Formula; Case; Method; Zero phonon line (electron capture at charge +1) [eV]; Relaxation energy (electron capture at charge +1) [eV]; Mean phonon energy (electron capture at charge +1) [meV]; Lower bound on the Huang Rhys factor (electron capture at charge +1); Classical barrier to nonradiative capture (electron capture at charge +1) [eV]; Emission peak if radiative (electron capture at charge +1) [eV]
cubic yttrium oxide; B incorporated on the Y sublattice (BY), 8a site, CN = 6 (O), d_avg = 2.28 Å; HSE06; 4.65; 1.29; 48; 26.7; 2.19; 3.36